With G0W0 with the Wannier-Mott model (from r²SCAN), we obtain for B₂C₂Ca (space group #140) (remark: estimated for the indirect exciton, with the direct one at 1.57 eV, and with the binding by the Wannier-Mott model) a calculated optical gap by G0W0 and the Bethe-Salpeter equation of 0.98 eV.
Calculations on ordered Ba₀.₆Sr₀.₄Cl₂ (space group #166) with G0W0 with the Bethe-Salpeter equation (from r²SCAN) (remark: estimated for the indirect exciton, with the direct one at 7.55 eV) yield a calculated optical gap by G0W0 and the Bethe-Salpeter equation of 7.28 eV.